Q: What does r²SCAN+rVV10 give for a top Hf atom (originally bonded to 6 F; already out on the surface, 6.3 Å from its lattice site) carrying 1 CO on fluorinated m-HfO₂(1̄11) with 18.3 F/nm² (surface: rebuilt, cell area: 1.31 nm²) (remark: a state may be metastable; the surface has many rebuilt forms, and lower ones may exist; the surface is metastable, as it has a lower form)?
A: The Bader net atomic charge (NAC) of Hf is 2.85 e, the Σq_Bader over the ligands is 0.08 e, the outward displacement Δz of the hafnium atom is -0.19 Å, the shortest Hf–surface bond length is 2.00 Å and the residual coordination number of the Hf atom to the surface is 3.